Crystal, Space group, Case, Method, Computed band gap Eg [eV]
In5PAs2Sb2, Imm2, "(100) facet, 4.4 Å film", DFT-LDA, 1.34
CaMg2Cu4, -, "(100)-oriented film, about 8 Å thick (on the ordered crystal's own axes), with Ni for the outermost Cu", HSE06 hybrid DFT, 0.00
Pb5S3SeTe, Imm2, -, HISS+SOC, 0.22
Ni2AlSiGe2, P1, -, HSEsol+SOC, 0.00